Simulation summary

According to r2SCAN on HSE06 geometries, B incorporated on the Si sublattice next to B incorporated on the Si sublattice in α-quartz SiO2 in P3221, trigonal (charge -1, spin 1/2, about C1 symmetry, nucleus: O with 1 B at 1.43 Å and 1 Si at 1.59 Å, 2.4 Å from the atom with the most spin) has a ¹⁷O C_Q of -6.06 MHz and a spin density integrated over the atom's Voronoi cell of 0.041 electrons. According to r2SCAN on HSE06 geometries, a W interstitial defect in m-HfO2 (charge +3, spin 1/2, about C1 symmetry, nucleus: O with 1 W at 2.03 Å and 3 Hf at 2.14 to 2.22 Å, 2.03 Å from the atom with the most spin) has a ¹⁷O C_Q of -2.56 MHz and a spin density integrated over the atom's Voronoi cell of 0.036 electrons. At the r2SCAN on HSE06 geometries level, an Al monovacancy in theta-Al2O3 (charge -2, spin 1/2, on the Al site with 4 O at a mean 1.77 Å, about Cs symmetry, nucleus: O with 4 Al at 1.80 to 2.07 Å, 2.62 Å from the atom with the most spin, mean of 2 alike) shows a ¹⁷O C_Q of -0.88 MHz and a spin density integrated over the atom's Voronoi cell of 0.036 electrons.